Relaxed structures from a DFT study of Si on Y's site next to Si on Y's site in Y2O3 (Ia-3)

They can include metastable forms, forms that only their symmetry keeps from distorting, and reference structures, such as a clean host or a free molecule. Many lattices were held, and may come from another functional. Learned potentials proposed many of the starting structures, and made any amorphous part.

A supercell with the defect (48 O, 2 Si and 30 Y atoms, charge +2), relaxed in r2SCAN:
80
Lattice="0 10.6089 0 0 0 -10.6089 -10.6089 0 0" pbc="T T T"
Y -5.275 5.311 -10.562
Si -7.99 7.873 -10.559
O -1.478 9.226 -9.662
O -6.858 1.333 -9.579
O -3.808 3.925 -9.564
O -8.87 6.816 -9.587
O -6.903 8.784 -9.641
O -0.987 1.466 -9.284
O -9.527 3.848 -9.268
O -3.972 0.983 -9.168
O -4.257 6.822 -9.217
O -6.681 4.224 -9.124
O -1.323 6.337 -9.132
O -9.486 9.769 -8.863
Y -5.29 2.607 -8.278
Y -10.599 8.004 -8.273
Y -7.717 10.586 -7.984
Y -2.294 10.588 -8.003
Y -8.262 5.315 -7.928
Y -2.962 5.293 -7.948
Y -10.604 2.656 -7.633
Y -5.304 7.896 -7.608
O -9.218 1.072 -6.802
O -1.37 4.261 -6.775
O -3.976 9.554 -6.832
O -6.35 1.472 -6.655
O -4.251 3.804 -6.678
O -6.677 6.353 -6.727
O -9.517 6.852 -6.659
O -1.067 9.116 -6.674
O -1.516 1.36 -6.373
O -9.112 3.982 -6.386
O -3.826 6.693 -6.352
O -6.832 9.208 -6.423
Y -0.009 0.096 -5.279
Y -8.024 2.35 -5.327
Y -2.652 2.982 -5.289
Y -5.286 5.279 -5.275
Y -0.009 5.333 -5.288
Y -7.9 7.632 -5.277
Y -2.612 8.293 -5.279
Y -5.321 10.577 -5.341
O -3.899 1.361 -4.245
O -9.809 1.779 -4.207
O -6.821 3.928 -4.225
O -1.439 6.731 -4.213
O -1.099 3.877 -3.897
O -6.355 6.778 -3.883
O -4.243 9.104 -3.925
O -3.95 4.235 -3.779
O -9.217 6.459 -3.788
O -1.28 9.559 -3.752
O -6.953 0.997 -3.711
O -8.776 9.584 -3.683
Y -5.338 2.666 -2.98
Y -10.492 7.998 -2.834
Si -7.894 0.027 -2.696
Y -7.647 5.31 -2.654
Y -2.326 5.332 -2.653
Y -2.996 10.598 -2.645
Y -10.607 2.605 -2.408
Y -5.361 8.015 -2.327
O -6.694 9.837 -1.877
O -8.789 0.952 -1.607
O -1.322 1.012 -1.493
O -9.216 4.16 -1.512
O -4.01 6.379 -1.495
O -4.298 1.484 -1.381
O -6.347 3.902 -1.36
O -1.047 6.833 -1.374
O -1.485 3.944 -1.037
O -3.91 9.24 -1.03
O -7.013 6.878 -0.91
O -9.179 8.586 -0.864
Y -5.415 0.022 -0.107
Y -2.622 2.278 -0.014
Y -7.9 3.008 -0.006
Y -0.013 5.284 -0.042
Y -2.668 7.624 -0.009
Y -10.491 10.484 -0.007

A supercell with the defect (48 O, 2 Si and 30 Y atoms, charge +2), relaxed in HSE06:
80
Lattice="0 10.6089 0 0 0 -10.6089 -10.6089 0 0" pbc="T T T"
Y -7.892 3.026 -10.606
Y -5.268 5.313 -10.56
Si -7.994 7.873 -10.556
Y -10.501 10.48 -10.604
O -1.483 9.227 -9.654
O -6.859 1.338 -9.576
O -3.811 3.928 -9.563
O -8.864 6.818 -9.575
O -6.911 8.789 -9.645
O -0.998 1.468 -9.279
O -9.529 3.854 -9.266
O -3.972 0.992 -9.172
O -4.253 6.82 -9.214
O -6.679 4.227 -9.125
O -1.326 6.34 -9.136
O -9.499 9.779 -8.854
Y -5.29 2.605 -8.279
Y -10.601 8.009 -8.27
Y -7.722 10.585 -7.983
Y -2.295 10.592 -8.001
Y -8.265 5.315 -7.926
Y -2.962 5.289 -7.949
Y -10.605 2.656 -7.63
Y -5.294 7.884 -7.594
O -9.22 1.073 -6.798
O -1.372 4.258 -6.774
O -3.974 9.55 -6.831
O -6.352 1.465 -6.657
O -4.248 3.802 -6.677
O -6.675 6.345 -6.719
O -9.518 6.848 -6.66
O -1.07 9.12 -6.672
O -1.517 1.363 -6.372
O -9.114 3.978 -6.388
O -3.827 6.688 -6.352
O -6.828 9.201 -6.426
Y -0.018 0.109 -5.278
Y -8.029 2.344 -5.326
Y -2.653 2.986 -5.29
Y -5.284 5.272 -5.272
Y -0.009 5.33 -5.29
Y -7.892 7.616 -5.283
Y -2.607 8.293 -5.277
Y -5.319 10.573 -5.349
O -3.907 1.361 -4.247
O -9.819 1.79 -4.213
O -6.817 3.925 -4.224
O -1.433 6.728 -4.217
O -1.101 3.883 -3.897
O -6.354 6.771 -3.881
O -4.239 9.102 -3.928
O -3.948 4.233 -3.781
O -9.215 6.456 -3.793
O -1.284 9.555 -3.753
O -6.957 1 -3.712
O -8.774 9.582 -3.679
Y -5.336 2.668 -2.983
Y -10.494 7.989 -2.841
Si -7.893 0.025 -2.697
Y -7.644 5.308 -2.655
Y -2.321 5.332 -2.654
Y -3.001 10.598 -2.647
Y -10.607 2.607 -2.411
Y -5.359 8.017 -2.328
O -6.685 9.841 -1.883
O -8.789 0.944 -1.61
O -1.327 1.02 -1.495
O -9.214 4.158 -1.507
O -4.005 6.382 -1.489
O -4.293 1.484 -1.385
O -6.345 3.911 -1.359
O -1.051 6.832 -1.377
O -1.48 3.946 -1.038
O -3.917 9.243 -1.034
O -7.018 6.882 -0.91
O -9.194 8.576 -0.851
Y -5.416 0.033 -0.116
Y -2.621 2.277 -0.015
Y -0.018 5.282 -0.043
Y -2.669 7.624 -0.009

A supercell with the defect (48 O, 2 Si and 30 Y atoms, charge +2), relaxed in PBEsol:
80
Lattice="0 10.6089 0 0 0 -10.6089 -10.6089 0 0" pbc="T T T"
Y -7.893 3.024 -10.605
Y -5.271 5.312 -10.561
Si -7.998 7.885 -10.561
Y -10.505 10.481 -10.604
O -6.849 1.34 -9.574
O -3.817 3.926 -9.563
O -8.881 6.814 -9.581
O -6.904 8.803 -9.638
O -1.48 9.224 -9.65
O -0.995 1.461 -9.277
O -9.525 3.856 -9.264
O -3.968 0.992 -9.171
O -4.251 6.813 -9.212
O -6.683 4.224 -9.129
O -1.328 6.338 -9.139
O -9.489 9.765 -8.86
Y -5.291 2.606 -8.283
Y -10.604 8.005 -8.272
Y -7.712 10.584 -7.985
Y -2.29 10.592 -7.998
Y -8.269 5.316 -7.928
Y -2.968 5.29 -7.949
Y -10.604 2.658 -7.627
Y -5.29 7.887 -7.592
O -9.217 1.075 -6.803
O -1.374 4.259 -6.769
O -3.969 9.551 -6.819
O -6.352 1.465 -6.657
O -4.248 3.808 -6.679
O -6.677 6.348 -6.722
O -9.516 6.84 -6.662
O -1.071 9.125 -6.675
O -1.507 1.366 -6.373
O -9.12 3.978 -6.389
O -3.831 6.692 -6.351
O -6.82 9.202 -6.43
Y -0.013 0.106 -5.28
Y -8.026 2.346 -5.33
Y -2.652 2.989 -5.289
Y -5.285 5.275 -5.272
Y -0.009 5.33 -5.289
Y -7.893 7.618 -5.286
Y -2.608 8.3 -5.275
Y -5.319 10.575 -5.346
O -3.904 1.363 -4.244
O -9.806 1.782 -4.207
O -6.813 3.926 -4.222
O -1.433 6.728 -4.21
O -1.1 3.877 -3.896
O -6.355 6.772 -3.883
O -4.238 9.109 -3.924
O -3.947 4.232 -3.785
O -9.214 6.459 -3.797
O -1.286 9.555 -3.761
O -6.95 1.003 -3.718
O -8.791 9.576 -3.69
Y -5.335 2.667 -2.984
Y -10.498 7.99 -2.847
Si -7.905 0.027 -2.696
Y -7.643 5.308 -2.655
Y -2.319 5.329 -2.652
Y -3.002 10.599 -2.647
Y -10.604 2.604 -2.402
Y -5.357 8.017 -2.326
O -6.688 9.836 -1.87
O -8.809 0.958 -1.602
O -1.33 1.019 -1.488
O -9.213 4.156 -1.504
O -4.007 6.383 -1.487
O -4.293 1.479 -1.384
O -6.346 3.909 -1.361
O -1.052 6.824 -1.377
O -1.477 3.943 -1.038
O -3.911 9.241 -1.034
O -7.011 6.88 -0.919
O -9.203 8.595 -0.872
Y -5.409 0.03 -0.112
Y -2.621 2.273 -0.014
Y -0.016 5.281 -0.043
Y -2.667 7.617 -0.008

A supercell with the defect (48 O, 2 Si and 30 Y atoms, charge +2), relaxed in RPBE:
80
Lattice="0 10.6089 0 0 0 -10.6089 -10.6089 0 0" pbc="T T T"
Y -5.275 5.309 -10.564
Si -7.987 7.878 -10.559
O -1.484 9.232 -9.667
O -6.866 1.327 -9.583
O -3.804 3.928 -9.571
O -8.873 6.808 -9.584
O -6.881 8.78 -9.629
O -0.981 1.475 -9.287
O -9.532 3.835 -9.273
O -3.975 0.978 -9.159
O -4.261 6.829 -9.223
O -6.683 4.223 -9.12
O -1.32 6.331 -9.124
O -9.484 9.769 -8.862
Y -5.291 2.606 -8.278
Y -10.6 8.002 -8.272
Y -2.963 5.293 -7.95
Y -7.715 10.586 -7.983
Y -2.293 10.589 -8.003
Y -8.262 5.313 -7.928
Y -10.605 2.656 -7.633
Y -5.308 7.899 -7.616
O -9.217 1.069 -6.808
O -1.369 4.265 -6.782
O -3.981 9.561 -6.844
O -6.343 1.481 -6.651
O -4.255 3.797 -6.677
O -6.677 6.35 -6.736
O -9.524 6.861 -6.653
O -1.063 9.11 -6.67
O -1.52 1.355 -6.367
O -9.108 3.986 -6.382
O -3.823 6.693 -6.353
O -6.839 9.213 -6.419
Y -0.004 0.092 -5.276
Y -8.022 2.351 -5.328
Y -2.652 2.98 -5.29
Y -5.286 5.281 -5.276
Y -0.011 5.334 -5.288
Y -7.903 7.637 -5.277
Y -2.612 8.29 -5.281
Y -5.317 10.577 -5.345
O -3.887 1.357 -4.249
O -9.809 1.781 -4.206
O -6.825 3.933 -4.231
O -1.449 6.726 -4.217
O -1.098 3.87 -3.898
O -6.352 6.785 -3.889
O -4.243 9.096 -3.93
O -3.953 4.239 -3.774
O -9.222 6.456 -3.782
O -6.941 1.004 -3.709
O -8.777 9.58 -3.7
O -1.274 9.56 -3.743
Y -5.335 2.665 -2.98
Y -10.493 7.999 -2.831
Si -7.897 0.028 -2.693
Y -7.648 5.308 -2.657
Y -2.328 5.331 -2.652
Y -2.992 10.596 -2.645
Y -10.608 2.604 -2.407
Y -5.357 8.012 -2.33
O -6.69 9.829 -1.868
O -8.791 0.962 -1.59
O -1.321 1.009 -1.499
O -9.218 4.16 -1.519
O -4.013 6.372 -1.503
O -4.299 1.488 -1.376
O -6.344 3.891 -1.359
O -1.045 6.839 -1.372
O -1.491 3.948 -1.029
O -3.899 9.241 -1.026
O -7.011 6.867 -0.917
O -9.185 8.595 -0.873
Y -5.41 0.02 -0.102
Y -2.621 2.278 -0.013
Y -7.903 3.001 -0.008
Y -0.014 5.281 -0.041
Y -2.667 7.624 -0.01
Y -10.49 10.487 -0.007
